a-InGaZnO$_{4}$ model prepared by cooling at 270 K/ps, 11 non-hydroxyl O atoms (those within 4 Å of the defect) at interstitial H (charge +1; as a hydroxyl; nearest metals Zn at 2.2 Å, Ga at 2.4 Å, Zn at 2.6 Å, Zn at 2.7 Å and In at 2.7 Å) by r²SCAN (remark: not checked against measurements; a learned potential made the glass; without the cell's charged background, about 0.2 eV higher per unit of positive charge) => mean initial-state O 1s binding-energy shift (relative to the same atoms without the defect) 0.09 eV